Simulation summary

Crystal; Case; Theory; Remark; O 1s binding energy shift in the initial-state approximation, relative to the O mean in the pristine film [eV]; Change in the atom's initial-state O 1s binding energy on introducing the defect [eV]
amorphous In2O3; "O atom (bonded to 4 In; 2.74 Å from the defect) at an O vacancy (charge 0; the missing O was bonded to 4 In; nearest metals In at 1.9 Å, In at 2.0 Å, In at 2.4 Å, In at 2.5 Å and In at 3.6 Å)"; r²SCAN; "not checked against measurements; a learned potential made the glass; it may ionize in a larger cell; with the core hole its sign may differ"; 0.11; 0.25
amorphous mixed oxide of indium, gallium and zinc in the atomic proportions 2:1:3; "O atom (bonded to 3 In and 1 Zn; 3.11 Å from the defect) at an O vacancy (charge +2; the missing O was bonded to 2 In and 1 Zn; nearest metals Zn at 2.1 Å, In at 2.4 Å, In at 2.8 Å, Zn at 3.1 Å and Zn at 3.1 Å)"; r²SCAN; "not checked against measurements; a learned potential made the glass; includes a lasting rearrangement of the glass; without the cell's charged background, about 0.2 eV higher per unit of positive charge; with the core hole its sign may differ"; 0.26; 0.18